Calculated properties

MACE-MPA-0 (machine-learned potential) predicts that KNaH2O2 in Pm has a mean atomic volume of 15.2 A^3/atom.
GGA-PBEsol predicts that HfZnCd in Imma (1 + 1 superlattice) has a mean atomic volume of 18.0 A^3/atom.
SevenNet-0 (machine-learned potential) predicts that Co2NiPdGeSi3 in Pm (2 + 2 superlattice) has a mean atomic volume of 13.0 A^3/atom.
r²SCAN gives LaYH2O4 in P-1 (2 + 2 superlattice) a mean atomic volume of 12.2 A^3/atom.